Computed values

| formula | case | theory | remark | tensile (+) or compressive (−) surface stress along the cell's 5.11 Å axis [N/m] | surface stress in the in-plane direction orthogonal to the 5.11 Å edge of the surface cell (positive values tensile) [N/m] | absolute off-diagonal component of the surface stress tensor, with one axis along the 5.11 Å cell edge [N/m] |
|---|---|---|---|---|---|---|
| unsupported 12-cation-layer Hf0.5Zr0.5O2 (010) slab cleaved from the monoclinic P21/c phase | alternating Hf and Zr planes, bare surfaces | r2SCAN+rVV10 | not checked against measurements | 0.99 | 4.68 | 0.38 |